{"formula": "titanium platinum silicide (TiPtSi)", "sg": "No. 62", "case": "(010) surface plane, 5.7 Å slab", "xc": "PW91", "calculated band gap [eV]": 0.00}
{"formula": "sodium silicide (NaSi₂)", "sg": "No. 213", "xc": "PBE", "remark": "doubtful: it includes the strain energy of another functional's geometry", "formation energy [eV/atom]": 0.12}
{"formula": "NaCl-type LuS (110) surface", "case": "9.4 Å slab", "xc": "MACE-MPA-0 (machine-learned potential)", "surface energy [J/m2]": 0.87}
{"formula": "Y₃Ag₂ intermetallic", "sg": "No. 127", "case": "(100) surface plane, 12.5 Å slab", "xc": "RPBE", "remark": "doubtful: it includes the strain energy of another functional's geometry", "surface energy [J/m2]": 0.84}
{"formula": "RuNiAl₂ intermetallic", "sg": "No. 123", "case": "Cu_Ru, 1 in every 8 substituted", "xc": "PBE", "substitution energy [eV]": 0.94}
{"formula": "Hf4ZrN5", "sg": "C2/m", "case": "C substituting for N (site 3 of 3), 1 in 15", "xc": "PBEsol", "lattice constant a [Å]": 5.520, "lattice constant b [Å]": 3.189, "lattice constant c [Å]": 13.18, "mean distance from the doped site to its 6 nearest neighbours [Å]": 2.232, "change in volume per atom [%]": 0.572}
{"formula": "ordered Ga₀.₂₅Al₀.₇₅As", "sg": "No. 164", "xc": "PET-OMAD-S (machine-learned potential)", "volume [Å³/atom]": 18.3}
{"formula": "ordered Mg₀.₅Zn₀.₅O (11-20) surface", "sg": "No. 156", "case": "4.9 Å slab", "xc": "PBE", "calculated band gap [eV]": 2.03, "lab value": "Mg0.5Zn0.5O (alloy): band gap 4.5 eV (film)"}
{"formula": "Ga2SeS", "sg": "P-3m1", "case": "sheet, 4 layers", "xc": "r2SCAN+rVV10", "calculated band gap [eV]": 1.84}
{"formula": "MnFe2Ge", "sg": "R-3m", "case": "neutral Mn vacancy, 32-atom cell, from the pure elements", "xc": "r2SCAN", "remark": "doubtful: it includes the strain energy of another functional's geometry", "formation energy [eV]": 1.21}
{"formula": "SrZnNF (100) surface", "sg": "No. 129", "case": "3.7 Å slab", "xc": "r2SCAN", "remark": "doubtful: it includes the strain energy of another functional's geometry", "surface energy [J/m2]": 0.77}
{"formula": "ordered Mo₀.₅W₀.₅STe", "sg": "No. 156", "case": "neutral V_Te (next to 3 W), 24-atom cell, μ_i = μ_i(pure element)", "xc": "PBE+D3(BJ)", "formation energy [eV]": 2.29}
{"formula": "SnGe", "sg": "R-3m", "case": "(11-20) surface, 8.8 Å film, hydrogen-capped", "xc": "PBE", "electron affinity [eV]": 4.26}
{"formula": "PtCu2", "sg": "C2/m", "case": "(100) surface, 4.0 Å film", "xc": "MEAM (force field)", "surface energy [J/m2]": 1.99}
{"formula": "zinc-blende CdTe", "sg": "F-43m", "xc": "PW91", "calculated band gap [eV]": 0.61, "lab value": "band gap 1.49 eV (300 K)"}
{"formula": "lithium iron nitride (LiFeN)", "sg": "No. 186", "case": "(11-20) surface plane, 8.8 Å slab", "xc": "PBE", "remark": "doubtful: it includes the strain energy of another functional's geometry", "surface energy [J/m2]": 1.54}
{"formula": "Ni", "case": "(110)-oriented film, approx. thickness 7 Å, Fe instead of the outermost Ni", "xc": "PBEsol", "magnetic moment [μB/atom]": 1.43}
{"formula": "AsTaO₄", "sg": "No. 52", "xc": "HSE06", "calculated band gap [eV]": 4.22}
{"formula": "ordered Ga₀.₄Al₀.₆P₀.₄As₀.₆", "sg": "No. 8", "xc": "r2SCAN+D3(BJ)", "remark": "doubtful: it includes the strain energy of another functional's geometry", "formation energy [eV/atom]": -0.57}
{"formula": "hcp La", "sg": "P63/mmc", "case": "(0001) surface, 9.1 Å film", "xc": "WC", "work function [eV]": 3.19, "lab value": "La (α, hexagonal, P63/mmc): work function 3.5 eV"}
{"formula": "ordered W₀.₅Mo₀.₅Se₂", "sg": "No. 59", "case": "freestanding sheet, 1-layer", "xc": "PET-MAD-S 1.6 (machine-learned potential)", "remark": "doubtful: it includes the strain energy of another functional's geometry", "formation energy [eV/atom]": -0.66}
{"formula": "corundum-type In₂O₃ (0001) surface", "sg": "No. 167", "case": "9.7 Å slab", "xc": "PBEsol", "ionization potential [eV]": 6.58, "lab value": "In2O3 (Ia-3): ionisation energy 8.15 eV"}
{"formula": "scandium gallium oxide (ScGaO₃)", "sg": "No. 161", "xc": "AM05", "calculated band gap [eV]": 3.71}
{"formula": "rock-salt ScN (110) surface", "case": "8.0 Å slab", "xc": "LDA", "density of states within about 0.2 eV of the Fermi level [states/eV per atom]": 0.131}
{"formula": "titanium niobium carbide (TiNbC₂)", "sg": "No. 166", "xc": "PBEsol", "density of states within about 0.2 eV of the Fermi level [states/eV per atom]": 0.324, "mean Fermi velocity [10⁵ m/s]": 6.049}
{"formula": "ordered InAs₀.₅Sb₀.₅ (11-20) surface", "sg": "No. 166", "case": "4.1 Å slab", "xc": "PBE", "density of states within about 0.2 eV of the Fermi level [states/eV per atom]": 0.337}
{"formula": "Mg₂AgAu intermetallic", "sg": "No. 225", "xc": "PBEsol", "bulk modulus [GPa]": 84}
{"formula": "TaAl intermetallic", "sg": "No. 123", "case": "neutral Al_Ta, supercell of 32 atoms", "xc": "PBEsol", "mean outward shift of the defect site's first shell of neighbours [Å]": -0.014, "largest shift of a host atom [Å]": 0.065}
{"formula": "CuZn2As2O8", "sg": "P-1", "case": "(001) surface, 18.8 Å film", "xc": "r2SCAN", "largest spin moment on one atom [μB]": 0.688}
{"formula": "ordered Ga₀.₅Al₀.₅N (11-20) surface", "sg": "No. 156", "case": "4.8 Å slab", "xc": "HSE06@PBE", "calculated smallest direct gap [eV]": 2.716}
{"formula": "ordered Cd₀.₅Zn₀.₅Cl₂", "sg": "No. 12", "case": "freestanding sheet, 2-layer-thick film", "xc": "PBEsol", "calculated smallest direct gap [eV]": 3.784}
{"formula": "ScGaN2", "sg": "P3m1", "case": "(11-20) surface, 8.4 Å film", "xc": "HSE06", "electron affinity [eV]": 2.11}